{"formula": "O(2×1)/Mo(110) with threefold-hollow adsorption at θ_O = 0.5", "case": "surface Mo atom (bonded to O and 10 Mo, and to O of the adsorbate; 1.1 Å below the adsorbate-free surface's top heavy atom; one of 2 alike) beside intact adsorbed Si(OEt)4, areal coverage of 0.89 per square nanometer", "xc": "r²SCAN+rVV10", "remark": "at best metastable, as a reacted form is lower", "molybdenum–oxygen bond length [Å]": 2.07, "Mo-Mo bond length (min) [Å]": 2.60, "length of the longest molybdenum–molybdenum bond [Å]": 3.19, "molybdenum–oxygen bond distance to the adsorbate [Å]": 2.51}